vdW-DF-C09 run on 4H-SiC (P63mc), started as P63mc finished: relative energy E_rel (reference: R3m structure) = 0.57 meV per atom